Simulation summary

nickeline (nickel arsenide) in #194, (10-10)-plane biaxial strain: -1.5% by r²SCAN → wavenumber of the lowest-lying optical phonon at the Brillouin zone centre (negative if imaginary) 112.8 cm^-1